Relaxed structures from a DFT study of Ru on Zn's site in MgZn7Se8 (F-43m)

They can include metastable forms and reference structures, such as a clean host or a free molecule. Learned potentials proposed many of the starting structures, and made any amorphous part.

A periodic cell (Mg4RuSe32Zn27, atomic moments summing to 1.7 μB), relaxed in r2SCAN with forces of up to 0.22 eV/Å left:
64
Lattice="0 11.4043 0 -11.4043 0 0 0 0 11.4043" pbc="T T T"
Zn -8.534 2.869 0.032
Se -4.273 1.433 1.411
Se -1.412 4.262 1.406
Se -9.97 7.13 1.411
Se -1.464 9.94 1.423
Se -7.141 9.992 1.406
Se -9.938 1.466 1.453
Se -7.138 4.266 1.485
Se -4.247 7.157 1.479
Zn -8.542 0.022 2.85
Zn -2.831 0.006 2.82
Zn -11.382 2.861 2.85
Zn -2.808 5.702 2.835
Zn -11.397 8.572 2.82
Zn -5.702 8.596 2.836
Zn -5.68 2.86 2.871
Zn -8.544 5.724 2.871
Se -1.43 7.175 4.221
Se -4.229 9.974 4.222
Se -1.398 1.415 4.258
Se -7.157 1.476 4.251
Se -9.928 4.247 4.251
Se -4.179 4.26 4.283
Se -7.145 7.226 4.283
Se -9.989 10.006 4.258
Ru -5.713 5.691 5.644
Mg -5.696 0.007 5.699
Zn -8.577 2.826 5.733
Zn -2.804 2.808 5.717
Mg -11.397 5.708 5.699
Zn -8.596 8.601 5.717
Zn -2.845 8.559 5.659
Zn -0.018 11.386 5.715
Se -4.295 7.109 7.049
Se -9.998 1.405 7.148
Se -1.444 9.96 7.131
Se -4.236 1.455 7.166
Se -7.155 4.248 7.161
Se -1.433 4.231 7.164
Se -9.949 7.168 7.167
Se -7.172 9.97 7.164
Zn -2.869 5.674 8.521
Zn -5.729 8.534 8.521
Zn -5.726 2.821 8.558
Zn 0 2.838 8.583
Zn -8.583 5.677 8.558
Zn -0.023 8.533 8.556
Zn -8.566 11.403 8.583
Zn -2.871 11.381 8.556
Se -1.473 1.442 9.94
Se -4.258 4.238 9.927
Se -7.165 7.145 9.927
Se -9.962 9.93 9.941
Se -7.139 1.423 10.001
Se -9.98 4.265 10.002
Se -1.457 7.114 9.961
Se -4.289 9.947 9.961
Mg -11.398 0.006 11.397
Zn -2.856 2.855 11.382
Mg -5.694 5.71 11.4
Zn -0.01 5.7 11.393
Zn -8.548 8.547 11.382
Zn -2.875 8.529 11.403
Zn -5.703 11.394 11.392

A periodic cell (Mg4RuSe32Zn27, atomic moments summing to 3.4 μB), relaxed in r2SCAN:
64
Lattice="0 11.4043 0 -11.4043 0 0 0 0 11.4043" pbc="T T T"
Zn -8.542 2.862 0.014
Zn -2.859 8.544 0.01
Se -4.273 1.414 1.408
Se -1.414 4.266 1.407
Se -9.99 7.131 1.407
Se -1.455 9.949 1.443
Se -7.137 9.989 1.407
Se -9.94 1.464 1.454
Se -7.15 4.254 1.459
Se -4.244 7.16 1.463
Zn -8.554 0.008 2.848
Zn -11.396 2.849 2.849
Zn -5.698 2.831 2.831
Zn -8.573 5.706 2.831
Zn -2.829 5.694 2.828
Zn -5.71 8.575 2.828
Zn -0.014 8.552 2.838
Zn -2.852 11.39 2.838
Se -7.159 1.463 4.24
Se -9.941 4.245 4.24
Se -4.23 4.236 4.222
Se -7.168 7.175 4.221
Se -1.46 7.161 4.237
Se -4.243 9.944 4.237
Se -1.419 1.417 4.263
Se -9.987 9.985 4.262
Mg -5.695 0.006 5.696
Zn -8.572 2.832 5.703
Zn -2.829 2.83 5.705
Mg -11.398 5.709 5.696
Ru -5.695 5.709 5.688
Zn -8.574 8.575 5.705
Zn -2.838 8.565 5.696
Zn -0.005 11.398 5.701
Se -9.985 1.418 7.129
Se -1.422 9.982 7.13
Se -4.241 1.462 7.161
Se -7.158 4.246 7.169
Se -1.453 4.248 7.153
Se -9.942 7.163 7.161
Se -4.238 7.166 7.18
Se -7.155 9.95 7.152
Zn -5.708 2.833 8.57
Zn -0.011 2.846 8.553
Zn -8.571 5.695 8.57
Zn -2.833 5.694 8.568
Zn -0.01 8.539 8.554
Zn -5.709 8.571 8.569
Zn -8.556 11.392 8.553
Zn -2.865 11.393 8.554
Se -1.462 1.45 9.935
Se -4.24 4.241 9.943
Se -7.163 7.163 9.942
Se -9.954 9.942 9.935
Se -7.138 1.422 9.981
Se -9.982 4.265 9.981
Se -1.422 7.126 9.989
Se -4.277 9.982 9.989
Mg -11.397 0.007 11.397
Zn -5.712 0.001 11.395
Zn -2.852 2.841 11.39
Zn -11.403 5.691 11.395
Mg -5.696 5.709 11.397
Zn -8.562 8.552 11.39

A periodic cell (Mg4RuSe32Zn27, charge +2), relaxed in r2SCAN with forces of up to 0.20 eV/Å left:
64
Lattice="0 11.4043 0 -11.4043 0 0 0 0 11.4043" pbc="T T T"
Zn -2.833 2.826 0.006
Zn -8.578 8.569 0.003
Zn -2.84 8.564 0.006
Se -4.276 1.43 1.431
Se -7.164 4.24 1.435
Se -1.431 4.276 1.425
Se -9.975 7.127 1.432
Se -4.241 7.163 1.448
Se -7.13 9.972 1.424
Se -1.452 9.953 1.444
Se -9.944 1.461 1.451
Zn -5.774 2.806 2.805
Zn -0.014 2.828 2.829
Zn -8.599 5.63 2.805
Zn -2.814 5.754 2.81
Zn -5.652 8.59 2.811
Zn -0.015 8.564 2.832
Zn -8.575 11.392 2.828
Zn -2.842 11.389 2.832
Se -7.17 1.439 4.231
Se -9.966 4.235 4.23
Se -1.453 7.164 4.238
Se -4.241 9.951 4.238
Se -1.44 1.429 4.27
Se -4.319 4.304 4.314
Se -7.1 7.086 4.313
Se -9.974 9.966 4.269
Zn -8.593 2.812 5.628
Zn -11.399 0.005 5.704
Mg -5.697 0.004 5.695
Mg -11.402 5.707 5.695
Ru -5.681 5.726 5.678
Zn -2.813 8.591 5.65
Zn -2.807 2.806 5.771
Zn -8.598 8.596 5.769
Se -9.96 1.441 7.123
Se -7.06 4.341 7.058
Se -4.316 7.087 7.1
Se -1.428 9.975 7.124
Se -4.233 1.44 7.166
Se -1.438 4.242 7.16
Se -9.964 7.17 7.166
Se -7.16 9.963 7.157
Zn -8.569 0.002 8.561
Zn -11.397 2.83 8.562
Zn -5.633 2.811 8.591
Zn -2.806 5.631 8.598
Zn -8.592 5.767 8.587
Zn -5.772 8.597 8.597
Zn -0.011 8.571 8.57
Zn -2.833 11.39 8.571
Se -1.455 1.457 9.94
Se -9.947 9.95 9.941
Se -7.132 1.441 9.954
Se -4.234 4.236 9.962
Se -9.962 4.271 9.953
Se -1.435 7.13 9.97
Se -7.169 7.169 9.959
Se -4.275 9.969 9.971
Mg -11.398 0.006 11.396
Zn -5.714 0.006 11.393
Zn -8.57 2.833 11.388
Zn -11.398 5.69 11.39
Mg -5.7 5.705 11.399

A periodic cell (Mg4RuSe32Zn27, charge -2, atomic moments summing to 1.8 μB), relaxed in r2SCAN with forces of up to 0.18 eV/Å left:
64
Lattice="0 11.4043 0 -11.4043 0 0 0 0 11.4043" pbc="T T T"
Zn -0.014 5.678 0.004
Zn -5.726 11.389 0.004
Se -4.275 1.415 1.403
Se -9.933 1.471 1.446
Se -1.417 4.251 1.412
Se -9.988 7.129 1.403
Se -7.153 9.985 1.412
Se -7.149 4.255 1.457
Se -4.239 7.167 1.461
Se -1.456 9.948 1.45
Zn -8.545 0.015 2.856
Zn -11.388 2.859 2.857
Zn -5.648 2.885 2.866
Zn -2.864 5.662 2.859
Zn -8.518 5.756 2.866
Zn -5.742 8.54 2.861
Zn -0.001 8.542 2.854
Zn -2.862 11.402 2.854
Se -7.151 1.478 4.235
Se -9.924 4.253 4.237
Se -1.465 7.165 4.236
Se -4.239 9.939 4.238
Se -1.409 1.416 4.268
Se -4.277 4.308 4.273
Se -7.095 7.124 4.274
Se -9.987 9.995 4.267
Zn -2.869 2.886 5.643
Zn -8.517 8.534 5.641
Mg -5.693 0.007 5.691
Zn -8.56 2.841 5.733
Mg -11.397 5.711 5.69
Zn -2.864 8.538 5.742
Zn -0.015 11.389 5.72
Ru -5.798 5.603 5.788
Se -9.997 1.406 7.131
Se -4.239 1.481 7.146
Se -1.462 4.256 7.146
Se -4.282 7.121 7.089
Se -9.926 7.167 7.145
Se -7.148 9.941 7.146
Se -7.222 4.183 7.221
Se -1.419 9.986 7.15
Zn -2.866 0.014 8.54
Zn -0.004 2.868 8.528
Zn -2.872 5.759 8.516
Zn -11.39 8.541 8.54
Zn -5.645 8.531 8.515
Zn -8.533 11.399 8.528
Zn -5.731 2.845 8.559
Zn -8.564 5.674 8.557
Se -1.453 1.466 9.93
Se -4.237 4.254 9.924
Se -7.15 7.165 9.922
Se -9.937 9.952 9.931
Se -7.135 1.408 9.989
Se -9.996 4.267 9.989
Se -1.409 7.133 9.982
Se -4.272 9.994 9.982
Mg -11.398 0.006 11.396
Zn -8.531 2.872 11.398
Zn -2.863 2.855 11.385
Mg -5.693 5.712 11.395
Zn -8.547 8.54 11.384
Zn -2.861 8.544 11.398

A periodic cell (Mg4RuSe32Zn27, charge -1, atomic moments summing to 2.6 μB), relaxed in r2SCAN with forces of up to 0.20 eV/Å left:
64
Lattice="0 11.4043 0 -11.4043 0 0 0 0 11.4043" pbc="T T T"
Zn -8.538 2.865 0.01
Zn -0.006 5.69 -0.001
Zn -2.864 8.539 0.009
Zn -5.713 11.397 -0.001
Se -4.27 1.411 1.406
Se -1.419 4.26 1.41
Se -9.993 7.134 1.406
Se -1.458 9.946 1.447
Se -7.144 9.985 1.409
Se -9.938 1.465 1.453
Se -7.151 4.253 1.462
Se -4.246 7.159 1.465
Zn -5.671 2.855 2.849
Zn -8.548 5.734 2.849
Zn -0.016 8.543 2.849
Zn -2.86 11.387 2.849
Zn -8.55 0.007 2.856
Zn -11.396 2.853 2.856
Zn -2.853 5.673 2.851
Zn -5.731 8.551 2.851
Se -7.161 1.47 4.236
Se -9.934 4.243 4.236
Se -4.231 4.237 4.232
Se -7.167 7.173 4.232
Se -1.466 7.161 4.241
Se -4.243 9.938 4.241
Se -1.414 1.409 4.262
Se -9.995 9.989 4.261
Mg -5.698 0.007 5.694
Zn -8.554 2.849 5.733
Zn -2.848 2.854 5.671
Mg -11.397 5.706 5.694
Ru -5.705 5.699 5.702
Zn -2.855 8.549 5.73
Zn -8.55 8.556 5.671
Zn -0.009 11.395 5.706
Se -9.992 1.411 7.133
Se -1.417 9.987 7.14
Se -4.24 1.468 7.155
Se -7.171 4.233 7.17
Se -1.459 4.25 7.152
Se -9.936 7.164 7.155
Se -4.234 7.17 7.165
Se -7.153 9.944 7.152
Zn -2.867 0.002 8.545
Zn -5.731 2.847 8.55
Zn -0.011 2.858 8.541
Zn -8.556 5.673 8.55
Zn -2.85 5.731 8.544
Zn -11.402 8.536 8.545
Zn -5.673 8.554 8.544
Zn -8.546 11.392 8.541
Se -1.461 1.459 9.935
Se -4.241 4.247 9.928
Se -7.157 7.163 9.928
Se -9.945 9.942 9.935
Se -7.138 1.414 9.986
Se -9.989 4.266 9.986
Se -1.414 7.134 9.991
Se -4.269 9.989 9.991
Mg -11.399 0.004 11.397
Zn -2.865 2.853 11.386
Mg -5.697 5.706 11.394
Zn -8.551 8.539 11.385

A periodic cell (Mg4RuSe32Zn27, charge +1, atomic moments summing to 0.8 μB), relaxed in r2SCAN with forces of up to 0.22 eV/Å left:
64
Lattice="0 11.4043 0 -11.4043 0 0 0 0 11.4043" pbc="T T T"
Zn -8.568 2.835 0.008
Zn -0.009 5.7 0.005
Zn -5.703 11.395 0.005
Se -4.278 1.452 1.427
Se -7.156 4.249 1.438
Se -1.435 4.277 1.427
Se -9.952 7.126 1.425
Se -4.223 7.181 1.427
Se -7.126 9.967 1.424
Se -1.448 9.955 1.445
Se -9.947 1.456 1.466
Zn -8.544 0.002 2.838
Zn -2.831 0.022 2.825
Zn -11.401 2.857 2.843
Zn -5.74 2.855 2.841
Zn -8.55 5.665 2.839
Zn -2.819 5.756 2.816
Zn -11.381 8.573 2.825
Zn -5.648 8.585 2.816
Se -7.162 1.466 4.242
Se -9.937 4.242 4.242
Se -1.429 7.18 4.219
Se -4.223 9.975 4.22
Se -1.431 1.451 4.274
Se -4.287 4.356 4.287
Se -7.048 7.118 4.286
Se -9.95 9.973 4.272
Zn -2.813 8.59 5.643
Mg -5.692 0.008 5.688
Zn -8.599 2.804 5.691
Zn -2.839 2.851 5.74
Mg -11.396 5.711 5.687
Ru -5.727 5.677 5.727
Zn -8.553 8.564 5.74
Zn -0.008 11.393 5.697
Se -4.281 7.123 7.044
Se -9.995 1.407 7.138
Se -1.429 9.973 7.124
Se -4.248 1.467 7.157
Se -7.168 4.236 7.165
Se -1.437 4.247 7.154
Se -9.937 7.155 7.157
Se -7.155 9.966 7.151
Zn -2.851 0.004 8.542
Zn -2.838 5.665 8.545
Zn -11.397 8.553 8.543
Zn -5.739 8.565 8.545
Zn -5.694 2.804 8.598
Zn -0.013 2.831 8.567
Zn -8.6 5.709 8.597
Zn -8.569 11.389 8.565
Se -1.473 1.454 9.946
Se -4.248 4.248 9.931
Se -7.155 7.153 9.929
Se -9.947 9.93 9.946
Se -7.143 1.408 9.991
Se -9.995 4.26 9.991
Se -1.429 7.127 9.95
Se -4.277 9.973 9.95
Mg -11.396 0.007 11.393
Zn -2.854 2.86 11.391
Mg -5.691 5.712 11.395
Zn -8.542 8.546 11.388
Zn -2.829 8.575 11.378

A periodic cell (Mg4RuSe32Zn27, atomic moments summing to 1.7 μB), relaxed in r2SCAN with forces of up to 0.23 eV/Å left:
64
Lattice="0 11.4043 0 -11.4043 0 0 0 0 11.4043" pbc="T T T"
Mg -11.394 0.044 0.035
Zn -8.576 8.55 0
Zn -2.831 8.585 0.005
Zn -5.705 11.397 0.004
Se -4.272 1.418 1.418
Se -7.11 4.262 1.438
Se -1.482 4.32 1.372
Se -9.985 7.119 1.42
Se -4.251 7.203 1.446
Se -7.139 9.976 1.421
Se -9.87 1.506 1.496
Se -1.448 9.97 1.475
Zn -5.673 2.861 2.841
Ru -0.008 2.868 2.832
Zn -8.519 5.703 2.816
Zn -2.891 5.724 2.837
Zn -11.392 8.562 2.849
Zn -5.731 8.547 2.862
Zn -8.516 11.4 2.889
Zn -2.884 11.388 2.879
Se -7.105 1.455 4.248
Se -9.874 4.196 4.204
Se -1.447 7.15 4.221
Se -1.47 1.406 4.309
Se -4.272 4.285 4.284
Se -7.143 7.125 4.287
Se -4.247 9.906 4.259
Se -9.98 9.993 4.283
Zn -8.514 2.811 5.714
Zn -2.888 2.831 5.729
Mg -11.396 5.665 5.659
Zn -5.707 5.701 5.705
Zn -2.831 8.523 5.707
Zn -8.575 8.555 5.707
Mg -5.678 11.386 5.718
Zn -0.029 11.402 5.712
Se -9.975 1.417 7.123
Se -1.45 4.232 7.144
Se -7.136 4.283 7.128
Se -9.964 7.148 7.141
Se -4.282 7.13 7.125
Se -1.432 9.969 7.135
Se -4.249 1.44 7.2
Se -7.174 9.944 7.159
Zn -11.392 2.853 8.546
Zn -8.575 5.709 8.547
Zn -2.835 5.704 8.525
Zn -5.712 8.557 8.549
Zn -5.731 2.839 8.557
Zn -0.001 8.554 8.551
Zn -8.572 11.389 8.557
Zn -2.832 11.394 8.581
Se -4.254 4.258 9.902
Se -7.18 7.173 9.933
Se -7.138 1.41 9.98
Se -1.448 1.477 9.952
Se -9.98 4.286 9.98
Se -1.439 7.151 9.959
Se -9.963 9.958 9.963
Se -4.28 9.978 9.979
Zn -8.513 2.888 11.391
Zn -2.894 2.859 11.374
Mg -5.681 5.733 11.375
Zn -0.026 5.721 11.381

A periodic cell (Mg4RuSe32Zn27, atomic moments summing to 3.4 μB), relaxed in r2SCAN:
64
Lattice="0 11.4043 0 -11.4043 0 0 0 0 11.4043" pbc="T T T"
Mg -11.394 0.024 0.013
Zn -2.839 8.571 0.005
Se -9.869 1.447 1.44
Se -4.275 1.421 1.417
Se -7.139 4.256 1.446
Se -1.493 4.323 1.379
Se -9.981 7.126 1.426
Se -7.124 9.967 1.414
Se -4.254 7.189 1.452
Se -1.449 9.961 1.46
Zn -5.691 2.856 2.846
Ru -0.025 2.859 2.844
Zn -8.52 5.724 2.842
Zn -2.881 5.728 2.846
Zn -5.715 8.558 2.858
Zn -0.002 8.557 2.851
Zn -8.524 11.383 2.859
Zn -2.875 11.381 2.859
Se -7.143 1.459 4.243
Se -1.453 7.155 4.235
Se -1.481 1.388 4.314
Se -9.868 4.262 4.256
Se -4.275 4.285 4.28
Se -7.122 7.143 4.286
Se -4.248 9.926 4.253
Se -9.976 9.982 4.275
Zn -8.524 2.842 5.724
Zn -2.875 2.844 5.726
Mg -11.395 5.688 5.679
Zn -5.699 5.708 5.709
Zn -2.841 8.535 5.704
Zn -8.569 8.551 5.714
Mg -5.692 11.402 5.704
Zn -0.001 11.387 5.72
Se -9.976 1.427 7.125
Se -1.451 4.244 7.146
Se -7.123 4.288 7.138
Se -4.274 7.135 7.131
Se -1.428 9.972 7.133
Se -4.247 1.449 7.18
Se -9.961 7.158 7.157
Se -7.168 9.951 7.156
Zn -5.715 2.843 8.547
Zn -0.004 2.852 8.549
Zn -2.841 5.7 8.536
Zn -8.574 5.707 8.553
Zn -5.719 8.556 8.55
Zn -0.004 8.551 8.553
Zn -8.569 11.392 8.556
Zn -2.841 11.399 8.57
Se -1.454 1.466 9.95
Se -4.255 4.25 9.917
Se -7.174 7.166 9.94
Se -9.961 9.949 9.948
Se -7.122 1.416 9.964
Se -9.981 4.276 9.979
Se -1.431 7.138 9.968
Se -4.274 9.974 9.973
Zn -8.52 2.86 11.382
Zn -2.881 2.855 11.377
Mg -5.692 5.718 11.389
Zn -0.006 5.719 11.387
Zn -8.574 8.551 11.398
Zn -5.699 11.396 11.398

A periodic cell (Mg4RuSe32Zn27, charge +2), relaxed in r2SCAN with forces of up to 0.24 eV/Å left:
64
Lattice="0 11.4043 0 -11.4043 0 0 0 0 11.4043" pbc="T T T"
Se -4.303 1.423 1.421
Se -9.989 7.136 1.429
Se -1.46 9.931 1.449
Se -7.151 9.976 1.421
Se -9.965 1.502 1.515
Se -7.152 4.242 1.457
Se -1.408 4.245 1.461
Se -4.24 7.162 1.467
Ru -0.002 2.868 2.824
Zn -8.511 5.748 2.786
Zn -2.89 11.364 2.773
Zn -5.709 2.849 2.853
Zn -2.903 5.746 2.927
Zn -0.024 8.546 2.852
Zn -5.709 8.561 2.869
Zn -8.511 11.347 2.928
Se -7.154 1.458 4.242
Se -1.369 1.491 4.215
Se -9.972 4.193 4.206
Se -4.225 9.961 4.242
Se -4.304 4.282 4.28
Se -7.147 7.125 4.283
Se -1.466 7.173 4.252
Se -9.984 9.956 4.275
Zn -2.892 2.928 5.743
Zn -5.725 5.715 5.723
Mg -0.042 5.729 5.728
Zn -8.555 8.547 5.732
Zn -2.876 8.549 5.72
Zn -11.336 11.362 5.744
Mg -5.692 11.398 5.708
Zn -8.51 2.774 5.757
Se -9.984 1.428 7.148
Se -4.226 1.46 7.147
Se -7.151 4.282 7.13
Se -4.296 7.134 7.132
Se -1.439 9.997 7.109
Se -1.459 4.252 7.174
Se -9.954 7.159 7.163
Se -7.163 9.95 7.157
Zn -5.709 2.833 8.546
Zn -2.876 5.713 8.546
Zn -0.024 2.85 8.561
Zn -8.565 5.723 8.568
Zn -5.728 8.553 8.555
Zn -0.025 8.557 8.55
Zn -8.555 11.375 8.56
Zn -2.877 11.386 8.557
Se -1.467 1.45 9.932
Se -4.239 4.236 9.945
Se -7.165 7.16 9.947
Se -9.956 9.945 9.948
Se -7.146 1.419 9.982
Se -9.989 4.273 9.969
Se -1.445 7.123 9.984
Se -4.296 9.976 9.974
Zn -2.901 2.775 11.361
Zn -8.512 2.915 11.357
Zn -11.358 5.747 11.359
Mg -5.697 5.711 11.396
Zn -8.566 8.54 11.383
Zn -2.878 8.559 11.394
Zn -5.726 11.384 11.393
Mg -0.041 11.384 11.382

A periodic cell (Mg4RuSe32Zn27, charge +2, atomic moments summing to 1.7 μB), relaxed in r2SCAN with forces of up to 0.21 eV/Å left:
64
Lattice="0 11.4043 0 -11.4043 0 0 0 0 11.4043" pbc="T T T"
Mg -0.03 0 0.001
Zn -2.866 8.562 0.002
Se -4.293 1.421 1.424
Se -7.137 4.256 1.445
Se -9.978 7.156 1.412
Se -7.143 9.987 1.42
Se -9.913 1.577 1.488
Se -1.377 4.228 1.474
Se -4.232 7.157 1.465
Se -1.46 9.948 1.46
Zn -5.7 2.859 2.843
Zn -8.495 5.772 2.767
Zn -0.023 8.545 2.844
Zn -2.923 11.337 2.807
Ru -0.012 2.812 2.885
Zn -2.889 5.733 2.914
Zn -5.722 8.537 2.86
Zn -8.525 11.359 2.91
Se -9.916 4.211 4.127
Se -7.16 1.472 4.23
Se -1.457 7.165 4.247
Se -1.49 1.434 4.274
Se -4.293 4.278 4.282
Se -7.15 7.13 4.288
Se -4.258 9.924 4.253
Se -10 9.974 4.268
Zn -8.524 2.792 5.748
Zn -5.716 5.722 5.718
Mg -0.031 5.702 5.704
Zn -2.873 8.534 5.72
Zn -8.565 8.561 5.725
Mg -5.704 11.4 5.707
Zn -2.925 2.895 5.773
Zn -11.37 11.344 5.764
Se -9.999 1.434 7.134
Se -7.143 4.282 7.119
Se -4.291 7.128 7.138
Se -9.96 7.155 7.145
Se -1.443 9.97 7.137
Se -4.26 1.449 7.184
Se -1.462 4.244 7.161
Se -7.17 9.951 7.155
Zn -8.551 5.734 8.542
Zn -2.867 5.703 8.546
Zn -5.725 8.558 8.55
Zn -8.564 11.381 8.546
Zn -5.722 2.843 8.569
Zn -0.023 2.859 8.561
Zn -0.015 8.531 8.575
Zn -2.873 11.386 8.573
Se -1.457 1.455 9.94
Se -9.978 4.292 9.949
Se -7.166 7.168 9.939
Se -7.149 1.415 9.976
Se -4.232 4.238 9.95
Se -1.445 7.109 9.999
Se -9.96 9.962 9.951
Se -4.29 9.968 9.98
Zn -8.496 2.936 11.332
Zn -2.889 2.787 11.372
Zn -11.347 5.738 11.368
Mg -5.69 5.723 11.384
Zn -8.553 8.565 11.374
Zn -5.717 11.387 11.386

A periodic cell (Mg4RuSe32Zn27, charge +4, atomic moments summing to 1.5 μB), relaxed in r2SCAN with forces of up to 0.22 eV/Å left:
64
Lattice="0 11.4043 0 -11.4043 0 0 0 0 11.4043" pbc="T T T"
Se -4.298 1.431 1.422
Se -9.974 7.151 1.419
Se -1.449 9.932 1.447
Se -7.14 9.989 1.42
Se -9.974 1.519 1.53
Se -1.393 4.237 1.467
Se -7.145 4.251 1.451
Se -4.228 7.164 1.463
Zn -2.92 11.33 2.741
Zn -5.709 2.852 2.847
Ru -0.001 2.884 2.824
Zn -8.502 5.76 2.766
Zn -0.026 8.539 2.849
Zn -2.912 5.757 2.933
Zn -5.724 8.537 2.854
Zn -8.499 11.328 2.939
Se -7.163 1.476 4.228
Se -1.333 1.517 4.183
Se -9.972 4.176 4.182
Se -1.456 7.169 4.242
Se -4.224 9.954 4.236
Se -4.298 4.278 4.272
Se -7.146 7.115 4.285
Se -9.985 9.95 4.268
Mg -5.703 0.003 5.7
Zn -5.707 5.721 5.73
Mg -0.039 5.737 5.731
Zn -8.541 8.548 5.736
Zn -2.87 8.537 5.715
Zn -8.502 2.765 5.777
Zn -2.916 2.959 5.774
Zn -11.3 11.321 5.785
Se -7.14 4.283 7.117
Se -4.282 7.137 7.129
Se -7.159 9.959 7.149
Se -1.429 9.988 7.118
Se -9.985 1.434 7.156
Se -4.221 1.466 7.152
Se -1.449 4.255 7.176
Se -9.939 7.158 7.155
Zn -2.878 5.714 8.546
Zn -5.707 8.572 8.535
Zn -5.723 2.847 8.565
Zn -0.026 2.852 8.567
Zn -8.533 5.735 8.561
Zn -11.392 8.531 8.574
Zn -8.542 11.371 8.558
Zn -2.869 11.389 8.568
Se -1.456 1.461 9.936
Se -4.229 4.237 9.942
Se -7.143 7.18 9.928
Se -9.939 9.952 9.948
Se -7.146 1.418 9.991
Se -9.974 4.284 9.954
Se -1.442 7.117 9.99
Se -4.283 9.978 9.97
Zn -2.911 2.769 11.35
Zn -8.503 2.936 11.345
Zn -11.328 5.76 11.345
Mg -5.697 5.723 11.383
Zn -8.536 8.545 11.371
Zn -2.878 8.561 11.391
Zn -5.709 11.376 11.385
Mg -0.04 11.375 11.368

A periodic cell (Mg4RuSe32Zn27, charge -2, atomic moments summing to 1.8 μB), relaxed in r2SCAN with forces of up to 0.18 eV/Å left:
64
Lattice="0 11.4043 0 -11.4043 0 0 0 0 11.4043" pbc="T T T"
Zn -8.565 2.816 0.046
Mg -5.736 5.701 0.012
Zn -8.583 8.534 0.024
Zn -2.884 8.546 0.031
Zn -5.702 11.374 0.032
Zn -0.05 5.673 0.054
Se -9.9 1.363 1.407
Se -4.293 1.465 1.362
Se -1.509 4.242 1.368
Se -7.113 9.921 1.434
Se -1.456 9.929 1.418
Se -7.162 4.233 1.485
Se -9.995 7.115 1.454
Se -4.282 7.145 1.469
Zn -1.978 0.887 2.141
Ru -0.264 2.555 2.821
Zn -2.842 5.678 2.816
Zn -8.523 11.392 2.826
Zn -5.679 2.826 2.869
Zn -8.601 5.646 2.91
Zn -0.029 8.581 2.862
Zn -5.667 8.564 2.954
Se -4.167 9.999 4.121
Se -10.015 4.147 4.182
Se -1.471 7.15 4.24
Se -7.141 1.434 4.259
Se -4.271 4.272 4.304
Se -7.153 7.108 4.297
Se -9.976 9.986 4.295
Se -1.571 1.289 4.589
Mg -11.397 5.646 5.644
Zn -2.938 8.599 5.615
Mg -5.622 11.329 5.63
Zn -8.591 2.86 5.652
Zn -5.728 5.68 5.708
Zn -8.58 8.533 5.716
Zn -2.881 2.863 5.809
Zn -11.398 11.373 5.801
Se -7.169 4.265 7.118
Se -4.297 7.139 7.1
Se -7.151 9.939 7.134
Se -9.943 1.42 7.173
Se -4.309 1.43 7.205
Se -1.455 4.278 7.209
Se -9.974 7.122 7.156
Se -1.458 9.907 7.16
Zn -5.783 2.814 8.543
Zn -2.871 5.744 8.539
Zn -5.731 8.531 8.541
Zn -2.873 11.372 8.546
Zn -0.011 2.829 8.577
Zn -8.588 5.671 8.561
Zn -0.035 8.502 8.568
Zn -8.528 11.377 8.565
Se -4.34 4.299 9.849
Se -1.505 1.453 9.93
Se -7.194 7.15 9.939
Se -9.943 9.903 9.912
Se -7.137 1.395 10.006
Se -9.99 4.264 10.012
Se -1.458 7.115 10.007
Se -4.305 9.95 9.978
Zn -2.957 2.939 11.313
Mg -11.396 11.39 11.378

A periodic cell (Mg4RuSe32Zn27, charge -4), relaxed in r2SCAN with forces of up to 0.12 eV/Å left:
64
Lattice="0 11.4043 0 -11.4043 0 0 0 0 11.4043" pbc="T T T"
Zn -8.61 8.521 0.022
Mg -11.37 0.031 0.073
Zn -8.653 2.757 0.139
Zn -2.763 2.869 0.088
Zn -0.092 5.601 0.128
Se -4.32 1.389 1.375
Se -4.309 7.174 1.416
Se -7.142 9.937 1.415
Se -1.473 9.877 1.406
Se -7.145 4.208 1.462
Se -9.997 7.105 1.464
Se -10.069 1.501 1.64
Se -1.373 4.166 1.605
Zn -8.577 0.002 2.817
Zn -2.855 5.712 2.763
Zn -2.979 11.256 2.753
Zn -5.668 2.825 2.885
Zn -8.509 5.705 2.876
Zn -5.769 8.498 2.886
Zn -0.002 8.586 2.906
Ru -0.12 2.798 3.422
Se -1.478 7.167 4.246
Se -7.102 1.405 4.266
Se -9.744 4.259 4.26
Se -4.277 4.327 4.253
Se -7.134 7.117 4.349
Se -4.326 9.818 4.269
Se -9.968 10.006 4.298
Se -1.83 1.049 4.358
Zn -10.825 0.98 4.92
Zn -1.992 3.433 4.891
Mg -0.07 5.454 5.551
Zn -8.442 2.9 5.743
Zn -5.667 5.684 5.741
Zn -8.633 8.534 5.736
Mg -5.609 0.011 5.769
Zn -2.795 8.591 5.774
Se -10.042 7.083 7.124
Se -1.375 9.995 7.122
Se -9.876 1.478 7.204
Se -4.21 1.504 7.181
Se -7.049 4.291 7.232
Se -4.262 7.119 7.169
Se -7.177 9.925 7.166
Se -1.475 4.247 7.285
Zn -8.638 5.666 8.544
Zn -0.111 8.515 8.523
Zn -2.86 11.376 8.46
Zn -5.672 2.713 8.607
Zn -11.398 2.832 8.588
Zn -2.875 5.665 8.619
Zn -5.73 8.527 8.56
Zn -8.578 11.365 8.585
Se -7.212 7.137 9.942
Se -7.19 1.383 10.038
Se -1.459 1.414 9.971
Se -4.252 4.19 10.008
Se -1.443 7.074 10.03
Se -9.992 9.899 9.96
Se -4.295 9.962 9.959
Se -9.989 4.261 10.06
Mg -5.735 5.661 11.387
Zn -2.877 8.526 11.362
Zn -5.732 11.37 11.385
